First-principles data

| formula | system | theory | nearest nonbonded approach of adsorbate H to surface Ti [Å] | largest change in d(C–H) from the free to the adsorbed molecule [Å] |
|---|---|---|---|---|
| adsorbed CH4 on clean TiC(100) | associative (non-dissociative) adsorption at 0.82 nm⁻² | r2SCAN+rVV10 | 2.74 | 0.004 |